First-principles data

[r²SCAN+rVV10] tetragonal ZrO2 (P42/nmc), stress-free: mean Born dynamical charge of Zr = 5.45 e, mean Born dynamical charge of O = -2.73 e